RbSc2NbO6 in C2/m by PBE0 -> calculated direct gap E<sub>g</sub>^dir 6.13 eV, density ρ 3.48 g/cc
monoclinic Al<sub>2</sub>B<sub>2</sub>CoFeMn in No. 10 by r2SCAN -> net spin moment 0.00 μ_B/atom
monoclinic BiKMg<sub>2</sub>Se in No. 10 by r2SCAN+rVV10 -> formation energy per atom -0.92 eV/atom
rhombohedral As<sub>2</sub>NaSn<sub>2</sub> in No. 166 by G₀W₀@r2SCAN -> inelastic lifetime τ of 2 eV electrons in the G0W0 approximation 11.4 fs, G0W0 electron inelastic mean free path at 2 eV 6.0 nm, G0W0 electron inelastic mean free path at 5 eV 1.7 nm, τ<sub>h</sub> at 2 eV (G₀W₀) 3.4 fs, G0W0 hole inelastic mean free path at 2 eV 1.8 nm
tetragonal Cd<sub>3</sub>S<sub>2</sub>Se(103) surface in No. 139 by r2SCAN+rVV10 -> E<sub>surf</sub> 0.70 J/m²
orthorhombic AlAsGe<sub>2</sub>Si<sub>2</sub> in No. 31, temperature: 300 by PBEsol -> c-axis lattice thermal conductivity at room temperature (BTE, PBEsol) 49.58 W/(m K)
orthorhombic CdSb<sub>3</sub>Zn<sub>2</sub> in No. 58 by r2SCAN -> calculated bandgap 0.09 eV
orthorhombic Ba<sub>3</sub>GaN<sub>3</sub> in No. 62, temperature: 300 by Boltzmann equation in r2SCAN -> directionally averaged lattice thermal conductivity κ<sub>L</sub> at room temperature from the r2SCAN phonon BTE 1.36 W/(m K), κ<sub>lat</sub> along the lowest-conductivity axis (T = 300 K, BTE, r²SCAN) 0.96 W/(m K), ratio of largest to smallest principal lattice thermal conductivity at room temperature from the phonon Boltzmann equation at the r²SCAN level 1.85, mean fractional phonon linewidth at room temperature from r²SCAN Boltzmann transport calculations 4.48 %, proportion of κ<sub>L</sub> due to wave-like phonon tunnelling at room temperature (Boltzmann equation, r2SCAN) 19.96 %
cubic Ti<sub>2</sub>TlW in No. 225 by r2SCAN -> net spin moment 0.00 μ_B/atom
orthorhombic CuMg<sub>4</sub>Y in No. 65 by r2SCAN -> net spin moment 0.00 μ_B/atom
orthorhombic AlLiSi in No. 65 by Meep, on r2SCAN -> wire-grid polarizer extinction ratio at 365 nm 32.0 dB, wire-grid transmittance T at λ = 365 nm 65 %
La3GaO6 in R-3 by PBEsol -> net spin moment 0.00 μ_B/atom
monoclinic O<sub>8</sub>PoTh<sub>3</sub> in No. 8 by r2SCAN -> density ρ 9.90 g/cc, decomposition energy ΔE<sub>d</sub> (compound minus competing phases) 23 meV atom⁻¹, energy of cohesion 6.96 eV/atom
Ti4Ag9C3 in R-3m by PBEsol -> formation energy per atom -0.35 eV/atom
rhombohedral BiCdO<sub>3</sub> in No. 146 by r2SCANh -> calculated bandgap 1.83 eV
rhombohedral ordered SnTe<sub>0.25</sub>Se<sub>1.75</sub> in No. 160 by r2SCAN -> net spin moment 0.00 μ_B/atom